Simulation summary

We ran HSE06 hybrid DFT on nitrogen replacing oxygen paired with nitrogen replacing oxygen in θ-Al$_2$O$_3$ (C2/m) (charge -1, spin 1/2, on the O site with 3 Al at a mean 1.79 Å and the O site with 3 Al at a mean 1.79 Å, about C2h symmetry, nucleus: O with 3 Al at 1.75 to 1.90 Å, 2.81 Å from the atom with the most spin, mean of 4 alike) (remark: this charge is never the stable one) and found that its ¹⁷O principal hyperfine coupling constant (smallest in magnitude) is -0.17 MHz, its principal component of A(¹⁷O) with the second-largest magnitude is -0.24 MHz, its ¹⁷O principal hyperfine coupling constant (largest in magnitude) is -3.24 MHz and its core contribution to the ¹⁷O Fermi contact term is 0.64 MHz. When an In atom (bonded to 5 O; 3.76 Å from the defect) at interstitial H (charge -1; as H on metal; nearest metals In at 1.8 Å, In at 1.8 Å, In at 3.2 Å, In at 3.5 Å and In at 3.6 Å) in indium zinc oxide (amorphous, 2 In per 1 Zn) is calculated with r2SCAN meta-GGA (remark: such values missed their lab check, which had only other elements; a learned potential made the glass; usually not the lowest form at this charge; includes a lasting rearrangement of the glass), the QCC C_Q for In-115 is -118 MHz and the electric field gradient asymmetry parameter is 0.47. We ran r2SCAN meta-GGA on a Ga atom (bonded to 4 O; 3.28 Å from the defect) at interstitial H (charge -1; as a hydroxyl; nearest metals In at 2.6 Å, In at 2.7 Å, In at 2.8 Å, Zn at 3.2 Å and In at 3.2 Å) in non-crystalline In–Ga–Zn oxide with [In]:[Ga]:[Zn] = 4:1:1 (remark: not checked against measurements; a learned potential made the glass; it may ionize in a larger cell; metals trap two of the electrons, and in HSE06 such forms are almost never as stable as charge +1; without the cell's charged background, about 0.2 eV higher per unit of positive charge; with the core hole its sign may differ) and found that its initial-state Ga 1s core-level shift (CLS) from the mean Ga binding energy in the defect-free film is 0.10 eV and its Ga 1s BE shift (initial state only, same atom, defective minus pristine) is 0.06 eV. We ran rev-vdW-DF2 on solid Yb(C2H12B2N)2(thf)2 (C2H12B2N has SMILES [BH3-][N+]([BH3-])(C)C) (molecular solid crystallizing in P21/c, primitive cell containing 4 formula units) (remark: the crystal's bond lengths may be wrong, to judge by measurements) and found that its mass per unit volume is 1.480 g/cm³ and its lattice parameter along the unique axis is 20.875 Å. We ran HSE06 hybrid DFT on hafnium replacing silicon paired with tin replacing silicon in α-quartz SiO$_2$ (charge +1, spin 1/2, about C1 symmetry, nucleus: O with 1 Sn at 2.01 Å and 1 Hf at 2.28 Å, with the most spin) and found that its ¹⁷O principal hyperfine coupling constant (smallest in magnitude) is 86.7 MHz, its principal component of A(¹⁷O) with the second-largest magnitude is 92.7 MHz, its ¹⁷O principal hyperfine coupling constant (largest in magnitude) is -312 MHz and its core contribution to the ¹⁷O Fermi contact term is 116 MHz. When Al on Sc's site next to N on O's site in cubic Sc2O3 (Ia-3) (in its lowest form at each charge) is calculated with HSE06 hybrid DFT (remark: the pair may not be bound; not checked against measurements), the P$_{min}$ (q = -1, E$_F$ at VBM), lowest principal value of the elastic dipole tensor P$_{ij}$ (P > 0 for expansion) is -6.7 eV, the middle principal elastic dipole moment at charge -1, Fermi level at VBM (sign convention: positive expands the crystal) is -6.2 eV and the maximum principal elastic dipole, charge -1, E$_F$ − E$_{VBM}$ = 0 (positive for expansion) is -3.0 eV. When the intrinsic-type stacking fault on the (111) plane of BeTe (F$\bar{4}$3m) (periodic images 46 Å apart) is calculated with HSE06 on r2SCAN geometries (remark: a shift away from the gap comes only from the repetition), the calculated band gap reduction is -0.014 eV, the ΔE$_v$ relative to the perfect crystal is 0.021 eV and the conduction-band-edge shift with respect to the defect-free crystal, ΔE$_{CBM}$ is 0.035 eV. When the band of the antisymmetric deformation of CH3 bonded to C (4 modes per cell) at the reacting site before the step ZnEt* → Zn* + Et* (earlier: ZnEt2 dissociates at its bond to Et) on bare Ru(0001) (1.0 nm² cell) is calculated with DFT (PBEsol) (remark: not checked against measurements), the out-of-plane IR intensity per cell is 3.1 km/mol. When nitrogen replacing oxygen paired with scandium replacing zirconium in baddeleyite (ZrO$_2$) (charge -1, spin 1/2, on the O site with 4 Zr at a mean 2.21 Å, about C1 symmetry, nucleus: Sc with 6 O at 2.03 to 2.26 Å and 1 N at 2.56 Å, part of the defect, 2.56 Å from the atom with the most spin) is calculated with r2SCAN on HSE06 geometries (remark: this charge is never the stable one), the spin density integrated over the atom's Voronoi cell is 0.021 electrons. When Ag in place of one Mo atom 5.2 Å below the Mo(111) surface is calculated with BEEF-vdW on rescaled rev-vdW-DF2 geometries (remark: the same calculation in rev-vdW-DF2 missed its lab check on pure metals), the Ag_Mo defect formation energy with chemical potentials from solid Ag and solid Mo is 2.32 eV. When tin-doped ZrO$_2$ in the polar Pca2_1 phase, Sn on 6.25% of cation sites (Zr$_{30}$Sn$_2$O$_{64}$ SQS (one configuration), (001) film strained biaxially by -2%, collective polarization reversal with role reversal of polar and spacer layers) is calculated with DFT-LDA (remark: the same calculation in r2SCAN+rVV10 missed its lab check; real films switch at far lower fields), the forward intrinsic coercive field (maximum-slope estimate from the switching path) is 10.9 MV/cm and the ideal coercive field from the steepest point of the switching energy profile, backward is 10.8 MV/cm. When S on N's site next to Ti on Al's site in wurtzite AlN (P63mc) (charge 0, spin 1, about C3v symmetry, nucleus: Al with 3 N at 1.85 to 1.87 Å and 1 S at 2.20 Å, 3.76 Å from the atom with the most spin, mean of 3 alike) is calculated with PBEsol on HSE06 geometries (remark: the isotropic part lacks core polarization), the isotropic ²⁷Al HFCC is 14.1 MHz and the b(²⁷Al) = (A$_∥$ − A$_{iso}$)/2 is 1.20 MHz.